Si$_{4}$O$_{5}$N$_{2}$ on Si(001), Si dangling bond (backed by three Si, a model of the Pb1 centre) with added SH near the interface, 1.1 Å on the silicon side of interface no. 2
functional: TASK
remark: one site in one model; one charge is only metastable; a lower structure may be missing; the same calculation in HSE06 missed its lab check
trap energy E$_{T}$ − E$_{V}$ for the +1/0 transition, referenced to the Si valence band: -0.53 eV

gas-phase reaction Ti(N(CH3)2)4 + C6H5OH → Ti(OC6H5)(N(CH3)2)3 + HN(CH3)2, second reactant: a molecular model of a phenolic hydroxyl; surface modeled: an oxidised carbon mask, or a resist
functional: r2SCAN-D4//ωB97X-D3(BJ)
remark: not checked against measurements
enthalpy barrier at 298 K with respect to the free reactants on the singlet potential energy surface: -29.8 kJ/mol

ferroelectric orthorhombic HfO$_{2}$, substitutional N on the O site (NO), at the 4a Wyckoff position, nearest neighbours 3 Hf + 1 O, d$_{avg}$ = 2.21 Å, Δμ$_{i}$ = 0 for all exchanged species, referenced to the pure elements
functional: HSE06
remark: not checked against measurements
midgap formation energy: 4.66 eV
thermodynamically stable charge state at E$_{F}$ = E$_{VBM}$ + E$_{g}$/2: -1 e
formation energy E$_{f}$ of the defect with charge +4 for a Fermi level at the top of the valence band: -0.53 eV
formation energy E$_{f}$ of the defect with charge +3 for a Fermi level at the top of the valence band: 0.32 eV
formation energy E$_{f}$ of the defect with charge +2 for a Fermi level at the top of the valence band: 1.90 eV
formation energy E$_{f}$ of the defect with charge +1 for a Fermi level at the top of the valence band: 3.57 eV

a-InGaZnO$_{4}$ (cooling rate 270 K/ps), Ga atom (bonded to 4 O; 3.82 Å from the defect) at an O vacancy holding one H (charge +1; as H on metal; the missing O was bonded to 1 In and 3 Zn; nearest metals Zn at 1.9 Å, Zn at 1.9 Å, Zn at 2.3 Å, In at 2.4 Å and Ga at 3.6 Å)
functional: r²SCAN
remark: such values missed their lab check; a learned potential made the glass
⁷¹Ga quadrupolar coupling constant C_Q: 13.4 MHz
asymmetry parameter of the nuclear quadrupole interaction: 0.41

transition state of the gas-phase silylation SiH2Cl2 + SiH2Cl2 → SiH2ClSiHCl2 + HCl, singlet reaction channel
functional: ωB97X-D3(BJ)
abs(ν$_{imag}$): 1016 1/cm
silicon–hydrogen interatomic distance for the additional bond joining the reactants: 1.69 Å
Si–H Mayer BO (additional inter-reactant bond): 0.28
sum of Hirshfeld charges on the atoms of the first reactant: -0.14 e

α-cristobalite SiO$_{2}$(101) surface with 4.9 single silanol groups per nm², C atom (in C4H11N2, which has no bond to the surface; bonded to 2 N and C) of reacted N,N'-dimethylacetamidine (turned into C4H11N2 (with H from the slab, with no bond to the surface)), at a coverage of 0.61/nm²
functional: r2SCAN+rVV10
remark: other products may be lower
d_C-N: 1.32 Å
bond length d(C-C): 1.49 Å
vertical offset Δz from the highest non-H atom of the pre-adsorption surface: 1.5 Å

polar orthorhombic (Pca21) ZrO2 with Sc on 6.25% of the cation sites and compensating vacancies on 1.56% of the O sites, (111) film at +3% biaxial strain, one quasi-random Zr30Sc2O63 cell
functional: r²SCAN
remark: not checked against measurements; the polar phase is strongly distorted
ε$_{r}$^S (static, mean): 38.5
ε$_{⊥}$ (static, normal to the film plane, fixed strain): 41.0
mean electronic dielectric constant: 4.94
static relative permittivity ε$_{r}$ along the long axis a at constant strain: 21.7
constant-strain static dielectric constant, b-axis component: 37.8
ε$_{33}$^S (static, polar axis c): 56.0

(Ca, Nb)-codoped w-GaN with Ca on 33.3% and Nb on 16.7% of cation sites, fully relaxed, single Ga$_{24}$Ca$_{16}$Nb$_{8}$N$_{48}$ SQS
functional: LDA
remark: not checked against measurements
a-axis lattice parameter: 3.415 Å
unit-cell dimension along the c axis: 5.215 Å

a-InGaZnO (In:Ga:Zn = 1:3:6), Zn atom (bonded to 4 O; 3.70 Å from the defect) at an O vacancy holding one H (charge +1; as H on metal; the missing O was bonded to 2 Ga and 2 Zn; nearest metals Ga at 1.9 Å, Zn at 2.1 Å, Zn at 2.5 Å, Ga at 3.0 Å and Zn at 3.1 Å)
functional: LAK on r2SCAN geometries
remark: such values missed their lab check; a learned potential made the glass
zinc-67 quadrupolar coupling C_Q: -12.2 MHz

alpha-Al2O3 (R-3c), vacancy of Al, charge +1, spin 1, about C1 symmetry, nucleus: Al with 6 O at 1.81 to 2.00 Å, 1.93 Å from the atom with the most spin
functional: HSE06
remark: the state is in doubt; the isotropic part lacks core polarization
smallest-magnitude principal component of A(²⁷Al): -9.58 MHz
principal ²⁷Al hyperfine coupling of second-largest magnitude: -11.4 MHz
²⁷Al principal hyperfine constant A$_{ii}$ (largest in magnitude): -11.4 MHz

reaction Ti(N(CH3)2)2(Cp)* → Ti(N(CH3)2)2* + (Cp)* on Si-terminated C49-TiSi2(021) (axes a < c < b)
functional: r2SCAN+rVV10//rev-vdW-DF2
remark: this method puts whole depositions too far uphill
reaction energy at infinite separation of the adsorbed species: 0.35 eV

gas-phase dissociative ionization e⁻ + InCl(OEt) → InCl + OEt⁺ (rearranged) + 2 e⁻
functional: ωB97M-V//ωB97X-D3(BJ)
remark: not checked against measurements
0 K thermochemical limit for the reaction: 7.26 eV